We ran HSE06 on ordered Mg0.25Zn0.5Cd0.25Te0.25S0.25Se0.5 in Pm and found that its avg. distance from S to its 4 NNs is 2.484 Å and its avg. distance from Te to its 4 NNs is 2.674 Å.